Calculations on Zn2SnSeS3 (Cm) with PET-MAD-S 1.6 (machine-learned potential) yield a VRH shear modulus G of 26.25 GPa, a VRH-averaged elastic modulus E of 66.48 GPa, a maximum zone-centre vibrational frequency of the computational cell of 328.0 1/cm, a mixing enthalpy with respect to P-42m Zn2SnSe4 and P-42m Zn2SnS4 of 2.173 meV atom⁻¹, a Poisson's ratio (Hill) of 0.266 and an aggregate compressional wave velocity V_P of 4.352 km/s.